[HSE06 hybrid DFT] NaLiMg2I6 (space group Cm): calculated band gap = 4.31 eV